formula & symmetry & system & theory & remark & result \\
\hline
initially bare α-quartz SiO2(0001), closed by siloxane bridges, after replacing 7.0 O per nm² by 2 F each & - & 1.44 nm² cell & r2SCAN+rVV10 & a rebuilt layer, which a real surface needn't reach & shift of the vacuum level from the unmodified surface (against the potential deep in the slab) 0.62 eV \\
unsupported 6-cation-layer (100) slab cleaved from ferroelectric o-ZrO₂ (Pca21) & - & unpassivated film, in-plane lattice biaxially strained by -3%, c is the polar axis & HSE06 on r2SCAN+rVV10 geometries & not checked against measurements & surface energy (mean of both faces, relative to the equally strained crystal) 1.4 J/m²; energy relative to the bulk monoclinic (P21/c) phase without strain 498.0 meV per cation; energy of the equally strained crystal that it was cut from relative to the bulk monoclinic (P21/c) phase without strain 141.4 meV per cation; magnitude of the difference between its faces' vacuum levels 0.00 eV \\
an interstitial O at the 180° domain wall on (010) in polar orthorhombic (Pca21) Hf0.5Zr0.5O2 & - & with the tetragonal pattern reversed and the polar layers in register, which is locally Pbca, cations ordered in planes that alternate along c, charge -2, defect at (0.5, 0, 1) of the non-polar parent's cell, one defect per 53 Å² of wall & PBEsol on r2SCAN+rVV10 geometries & not checked against measurements; the defect partly reverses its neighbours; the defect changes its form as the wall passes; a layer can be half reversed, so the wall's places are only nominal; the extra O can hold its layer partly reversed; uncorrected for its images' field, which can attract the wall & binding energy to the wall (positive if they attract) 0.021 eV \\
Si₃N₄(0001) (β phase, NH₂: 6.0 nm⁻², NH: 6.0 nm⁻²) & - & N atom (in AlClH2N; bonded to 2 H and Al; accepting an H bond from N, donating an H bond to N) of the adsorbed product of the step N-AlMeCl* + NH3 → N-AlCl(NH2)* + CH4 (earlier: AlMe2Cl monomer binds at N-H and loses Me as CH4), adsorbate coverage of 0.67 per nm² & r2SCAN ΔSCF on r2SCAN+rVV10 geometries & not checked against measurements; the product may have lower forms & core-level N 1s binding-energy shift (relative to N bonded to 3 H in gaseous NH3) -4.55 eV; initial-state part of the N 1s shift (relative to N bonded to 3 H in gaseous NH3) -2.03 eV; final-state (screening) part of the N 1s shift (relative to N bonded to 3 H in gaseous NH3) -2.52 eV \\
gas-phase dissociative electron attachment e⁻ + ZnCl(acac) → Zn(acac) + Cl⁻ & - & acac: acetylacetonato & r2SCAN-D4//ωB97X-D3(BJ) & not checked against measurements & thermochemical threshold energy at 0 K 0.99 eV \\
aqueous [Fe(C5HF6O2)(H2O)4]²⁺ & - & octahedral, sextet, ligand bound by 2 carbonyl O; ligand, in any protonation state: hexafluoroacetylacetonate & ωB97M-V/SMD//B3LYP-D4 with no outer waters & - & HOMO energy -10.280 eV; LUMO energy (may be a diffuse state) -2.509 eV; continuum solvation energy -937.5 kJ/mol; dipole moment (about the center of mass) 26.78 D \\
Re at the Σ17 (530)[001] symmetric tilt grain boundary in bcc Mo & - & one solute atom per 0.87 nm² & RPBE & only its sign in r2SCAN was checked against measurements & Rice-Wang change in the work of separation per solute atom (negative if embrittling) (solute at its most stable site on either fracture surface) 0.25 eV \\
YAgPb & P6̄2m & r2SCAN lattice parameters and atomic positions & PBEsol + Boltzmann transport with a constant mean free path & not checked against measurements & transverse orbital magnetoresistance Δρ/ρ (averaged over three axes, with field times mean free path at 100 T nm) 2.7 %; transverse orbital magnetoresistance Δρ/ρ (averaged over three axes, with field times mean free path at 1000 T nm) 92 %; longitudinal orbital magnetoresistance Δρ/ρ (averaged over three axes, with field times mean free path at 100 T nm) 0.80 %; longitudinal orbital magnetoresistance Δρ/ρ (averaged over three axes, with field times mean free path at 1000 T nm) 16 % \\